Compound & Symmetry & Method & Result \\
\hline
NiPrGe$_{2}$ & Cmcm & DFT-r2SCAN & square root of the mean-square Fermi velocity 0.59 ×10⁶ m/s; logarithmic average phonon frequency ω$_{log}$ 15 meV; Allen–Dynes root-mean-square phonon frequency ω$_{2}$ 17 meV; EPC constant λ × second moment of the phonon energy ⟨ω²⟩ 120 meV²; phonon energy at 50% of the integrated e-ph coupling strength λ 15 meV; phonon cutoff energy 33 meV \\
ThSi & Pnma & PBEsol+SOC & square root of the mean-square Fermi velocity 0.28 ×10⁶ m/s; logarithmic average phonon frequency ω$_{log}$ 15 meV; Allen–Dynes root-mean-square phonon frequency ω$_{2}$ 21 meV; EPC constant λ × second moment of the phonon energy ⟨ω²⟩ 200 meV²; phonon energy at 50% of the integrated e-ph coupling strength λ 12 meV; phonon cutoff energy 35 meV \\
CuTa$_{4}$Ge & I422 & PBEsol+SOC & square root of the mean-square Fermi velocity 0.36 ×10⁶ m/s; logarithmic average phonon frequency ω$_{log}$ 14 meV; Allen–Dynes root-mean-square phonon frequency ω$_{2}$ 16 meV; EPC constant λ × second moment of the phonon energy ⟨ω²⟩ 98 meV²; phonon energy at 50% of the integrated e-ph coupling strength λ 13 meV; phonon cutoff energy 36 meV \\
TmRuGa3 & Pm-3m & DFT-r2SCAN & square root of the mean-square Fermi velocity 0.53 ×10⁶ m/s; logarithmic average phonon frequency ω$_{log}$ 13 meV; Allen–Dynes root-mean-square phonon frequency ω$_{2}$ 16 meV; EPC constant λ × second moment of the phonon energy ⟨ω²⟩ 97 meV²; phonon energy at 50% of the integrated e-ph coupling strength λ 14 meV; phonon cutoff energy 31 meV \\
NbTe$_{3}$ & Cmcm & PBEsol+SOC & square root of the mean-square Fermi velocity 0.42 ×10⁶ m/s; logarithmic average phonon frequency ω$_{log}$ 12 meV; Allen–Dynes root-mean-square phonon frequency ω$_{2}$ 16 meV; EPC constant λ × second moment of the phonon energy ⟨ω²⟩ 110 meV²; phonon energy at 50% of the integrated e-ph coupling strength λ 12 meV; phonon cutoff energy 29 meV \\
Zn$_{2}$Ho & Imma & DFT-r2SCAN & square root of the mean-square Fermi velocity 0.52 ×10⁶ m/s; logarithmic average phonon frequency ω$_{log}$ 11 meV; Allen–Dynes root-mean-square phonon frequency ω$_{2}$ 13 meV; EPC constant λ × second moment of the phonon energy ⟨ω²⟩ 77 meV²; phonon energy at 50% of the integrated e-ph coupling strength λ 11 meV; phonon cutoff energy 26 meV \\
IrBaP & P2$_{1}$3 & PBEsol+SOC & square root of the mean-square Fermi velocity 0.33 ×10⁶ m/s; logarithmic average phonon frequency ω$_{log}$ 16 meV; Allen–Dynes root-mean-square phonon frequency ω$_{2}$ 24 meV; EPC constant λ × second moment of the phonon energy ⟨ω²⟩ 210 meV²; phonon energy at 50% of the integrated e-ph coupling strength λ 15 meV; phonon cutoff energy 48 meV \\
Al$_{2}$Pd & Fm$\bar{3}$m & DFT-r2SCAN & square root of the mean-square Fermi velocity 1.14 ×10⁶ m/s; logarithmic average phonon frequency ω$_{log}$ 18 meV; Allen–Dynes root-mean-square phonon frequency ω$_{2}$ 24 meV; EPC constant λ × second moment of the phonon energy ⟨ω²⟩ 240 meV²; phonon energy at 50% of the integrated e-ph coupling strength λ 18 meV; phonon cutoff energy 39 meV \\
NiAs-type NiPo & - & PBEsol+SOC & square root of the mean-square Fermi velocity 0.48 ×10⁶ m/s; logarithmic average phonon frequency ω$_{log}$ 12 meV; Allen–Dynes root-mean-square phonon frequency ω$_{2}$ 13 meV; EPC constant λ × second moment of the phonon energy ⟨ω²⟩ 76 meV²; phonon energy at 50% of the integrated e-ph coupling strength λ 12 meV; phonon cutoff energy 24 meV \\
BaAg5 & P6/mmm & DFT-r2SCAN & square root of the mean-square Fermi velocity 0.60 ×10⁶ m/s; logarithmic average phonon frequency ω$_{log}$ 7.6 meV; Allen–Dynes root-mean-square phonon frequency ω$_{2}$ 9.8 meV; EPC constant λ × second moment of the phonon energy ⟨ω²⟩ 51 meV²; phonon energy at 50% of the integrated e-ph coupling strength λ 8.0 meV; phonon cutoff energy 22 meV \\
Cu$_{4}$Zr$_{3}$Si$_{4}$ & Immm & DFT-r2SCAN & square root of the mean-square Fermi velocity 0.40 ×10⁶ m/s; logarithmic average phonon frequency ω$_{log}$ 16 meV; Allen–Dynes root-mean-square phonon frequency ω$_{2}$ 22 meV; EPC constant λ × second moment of the phonon energy ⟨ω²⟩ 230 meV²; phonon energy at 50% of the integrated e-ph coupling strength λ 17 meV; phonon cutoff energy 50 meV \\
Ca3Mg4In4 & Immm & DFT-r2SCAN & square root of the mean-square Fermi velocity 0.53 ×10⁶ m/s; logarithmic average phonon frequency ω$_{log}$ 9.9 meV; Allen–Dynes root-mean-square phonon frequency ω$_{2}$ 14 meV; EPC constant λ × second moment of the phonon energy ⟨ω²⟩ 88 meV²; phonon energy at 50% of the integrated e-ph coupling strength λ 9.2 meV; phonon cutoff energy 33 meV \\
Ta3B4 & Immm & PBEsol+SOC & square root of the mean-square Fermi velocity 0.70 ×10⁶ m/s; logarithmic average phonon frequency ω$_{log}$ 30 meV; Allen–Dynes root-mean-square phonon frequency ω$_{2}$ 46 meV; EPC constant λ × second moment of the phonon energy ⟨ω²⟩ 740 meV²; phonon energy at 50% of the integrated e-ph coupling strength λ 22 meV; phonon cutoff energy 98 meV \\
Sn$_{3}$Zr$_{5}$N & P6$_{3}$/mcm & DFT-r2SCAN & square root of the mean-square Fermi velocity 0.30 ×10⁶ m/s; logarithmic average phonon frequency ω$_{log}$ 16 meV; Allen–Dynes root-mean-square phonon frequency ω$_{2}$ 21 meV; EPC constant λ × second moment of the phonon energy ⟨ω²⟩ 200 meV²; phonon energy at 50% of the integrated e-ph coupling strength λ 14 meV; phonon cutoff energy 63 meV \\
Ti$_{3}$MgN & Pm$\bar{3}$m & DFT-r2SCAN & square root of the mean-square Fermi velocity 0.32 ×10⁶ m/s; logarithmic average phonon frequency ω$_{log}$ 24 meV; Allen–Dynes root-mean-square phonon frequency ω$_{2}$ 30 meV; EPC constant λ × second moment of the phonon energy ⟨ω²⟩ 310 meV²; phonon energy at 50% of the integrated e-ph coupling strength λ 24 meV; phonon cutoff energy 75 meV \\
ZrGeSb & P4/nmm & DFT-r2SCAN & square root of the mean-square Fermi velocity 0.71 ×10⁶ m/s; logarithmic average phonon frequency ω$_{log}$ 17 meV; Allen–Dynes root-mean-square phonon frequency ω$_{2}$ 19 meV; EPC constant λ × second moment of the phonon energy ⟨ω²⟩ 130 meV²; phonon energy at 50% of the integrated e-ph coupling strength λ 19 meV; phonon cutoff energy 28 meV \\
Sc4InS2 & Cmcm & DFT-r2SCAN & square root of the mean-square Fermi velocity 0.30 ×10⁶ m/s; logarithmic average phonon frequency ω$_{log}$ 17 meV; Allen–Dynes root-mean-square phonon frequency ω$_{2}$ 22 meV; EPC constant λ × second moment of the phonon energy ⟨ω²⟩ 180 meV²; phonon energy at 50% of the integrated e-ph coupling strength λ 19 meV; phonon cutoff energy 46 meV \\
Sc$_{5}$Ge$_{4}$ & Pnma & DFT-PBEsol & square root of the mean-square Fermi velocity 0.20 ×10⁶ m/s; logarithmic average phonon frequency ω$_{log}$ 14 meV; Allen–Dynes root-mean-square phonon frequency ω$_{2}$ 19 meV; EPC constant λ × second moment of the phonon energy ⟨ω²⟩ 140 meV²; phonon energy at 50% of the integrated e-ph coupling strength λ 15 meV; phonon cutoff energy 37 meV \\
C15 Pt$_{2}$Sr & - & PBEsol+SOC & square root of the mean-square Fermi velocity 0.40 ×10⁶ m/s; logarithmic average phonon frequency ω$_{log}$ 11 meV; Allen–Dynes root-mean-square phonon frequency ω$_{2}$ 12 meV; EPC constant λ × second moment of the phonon energy ⟨ω²⟩ 68 meV²; phonon energy at 50% of the integrated e-ph coupling strength λ 12 meV; phonon cutoff energy 24 meV \\
AlPdY & Pnma & DFT-r2SCAN & square root of the mean-square Fermi velocity 0.45 ×10⁶ m/s; logarithmic average phonon frequency ω$_{log}$ 13 meV; Allen–Dynes root-mean-square phonon frequency ω$_{2}$ 17 meV; EPC constant λ × second moment of the phonon energy ⟨ω²⟩ 110 meV²; phonon energy at 50% of the integrated e-ph coupling strength λ 13 meV; phonon cutoff energy 36 meV \\
Ni$_{3}$Ge$_{4}$ & C2/m & DFT-r2SCAN & square root of the mean-square Fermi velocity 0.52 ×10⁶ m/s; logarithmic average phonon frequency ω$_{log}$ 15 meV; Allen–Dynes root-mean-square phonon frequency ω$_{2}$ 19 meV; EPC constant λ × second moment of the phonon energy ⟨ω²⟩ 150 meV²; phonon energy at 50% of the integrated e-ph coupling strength λ 17 meV; phonon cutoff energy 38 meV \\
beta-LiSn & I41/amd & PBEsol+SOC & square root of the mean-square Fermi velocity 0.86 ×10⁶ m/s; logarithmic average phonon frequency ω$_{log}$ 11 meV; Allen–Dynes root-mean-square phonon frequency ω$_{2}$ 16 meV; EPC constant λ × second moment of the phonon energy ⟨ω²⟩ 110 meV²; phonon energy at 50% of the integrated e-ph coupling strength λ 9.2 meV; phonon cutoff energy 36 meV \\
IrNdSi$_{3}$ & I4mm & DFT-r2SCAN & square root of the mean-square Fermi velocity 0.64 ×10⁶ m/s; logarithmic average phonon frequency ω$_{log}$ 21 meV; Allen–Dynes root-mean-square phonon frequency ω$_{2}$ 27 meV; EPC constant λ × second moment of the phonon energy ⟨ω²⟩ 320 meV²; phonon energy at 50% of the integrated e-ph coupling strength λ 18 meV; phonon cutoff energy 55 meV \\
B19 IrW & - & PBEsol+SOC & square root of the mean-square Fermi velocity 0.58 ×10⁶ m/s; logarithmic average phonon frequency ω$_{log}$ 18 meV; Allen–Dynes root-mean-square phonon frequency ω$_{2}$ 19 meV; EPC constant λ × second moment of the phonon energy ⟨ω²⟩ 140 meV²; phonon energy at 50% of the integrated e-ph coupling strength λ 18 meV; phonon cutoff energy 27 meV \\
CoTh & Cmcm & PBEsol+SOC & square root of the mean-square Fermi velocity 0.52 ×10⁶ m/s; logarithmic average phonon frequency ω$_{log}$ 10 meV; Allen–Dynes root-mean-square phonon frequency ω$_{2}$ 13 meV; EPC constant λ × second moment of the phonon energy ⟨ω²⟩ 66 meV²; phonon energy at 50% of the integrated e-ph coupling strength λ 11 meV; phonon cutoff energy 23 meV \\
ScNi2Ga & Fm-3m & DFT-r2SCAN & square root of the mean-square Fermi velocity 0.51 ×10⁶ m/s; logarithmic average phonon frequency ω$_{log}$ 12 meV; Allen–Dynes root-mean-square phonon frequency ω$_{2}$ 15 meV; EPC constant λ × second moment of the phonon energy ⟨ω²⟩ 110 meV²; phonon energy at 50% of the integrated e-ph coupling strength λ 13 meV; phonon cutoff energy 35 meV \\
hP12-WB$_{2}$ & - & PBEsol+SOC & square root of the mean-square Fermi velocity 0.64 ×10⁶ m/s; total DOS at the Fermi level (both spins) 0.25 per eV per atom; λ$_{ep}$ 0.36; transport e-ph coupling strength (λ$_{tr}$) 0.40; median phonon energy weighted by α_tr²F(ω)/ω 21 meV; phonon energy at which the cumulative resistivity at 77 K reaches 50% of its total 19 meV \\
Ba$_{3}$Ge$_{5}$ & Cmcm & DFT-r2SCAN & square root of the mean-square Fermi velocity 0.36 ×10⁶ m/s; logarithmic average phonon frequency ω$_{log}$ 13 meV; Allen–Dynes root-mean-square phonon frequency ω$_{2}$ 14 meV; EPC constant λ × second moment of the phonon energy ⟨ω²⟩ 100 meV²; phonon energy at 50% of the integrated e-ph coupling strength λ 12 meV; phonon cutoff energy 29 meV \\
SnNi$_{2}$Y$_{2}$ & Immm & DFT-r2SCAN & square root of the mean-square Fermi velocity 0.40 ×10⁶ m/s; logarithmic average phonon frequency ω$_{log}$ 12 meV; Allen–Dynes root-mean-square phonon frequency ω$_{2}$ 15 meV; EPC constant λ × second moment of the phonon energy ⟨ω²⟩ 87 meV²; phonon energy at 50% of the integrated e-ph coupling strength λ 13 meV; phonon cutoff energy 26 meV \\
K & Im$\bar{3}$m & DFT-r2SCAN & square root of the mean-square Fermi velocity 0.84 ×10⁶ m/s; logarithmic average phonon frequency ω$_{log}$ 6.4 meV; Allen–Dynes root-mean-square phonon frequency ω$_{2}$ 7.4 meV; EPC constant λ × second moment of the phonon energy ⟨ω²⟩ 5.7 meV²; phonon energy at 50% of the integrated e-ph coupling strength λ 7.8 meV; phonon cutoff energy 9.8 meV \\
GaHf$_{2}$Sb$_{3}$ & P$\bar{4}$m2 & DFT-r2SCAN & square root of the mean-square Fermi velocity 0.66 ×10⁶ m/s; logarithmic average phonon frequency ω$_{log}$ 13 meV; Allen–Dynes root-mean-square phonon frequency ω$_{2}$ 15 meV; EPC constant λ × second moment of the phonon energy ⟨ω²⟩ 91 meV²; phonon energy at 50% of the integrated e-ph coupling strength λ 13 meV; phonon cutoff energy 26 meV \\
TaSiAs & P4/nmm & DFT-r2SCAN & square root of the mean-square Fermi velocity 0.45 ×10⁶ m/s; total DOS at the Fermi level (both spins) 0.23 per eV per atom; λ$_{ep}$ 0.28; transport e-ph coupling strength (λ$_{tr}$) 0.31; median phonon energy weighted by α_tr²F(ω)/ω 20 meV; phonon energy at which the cumulative resistivity at 77 K reaches 50% of its total 14 meV \\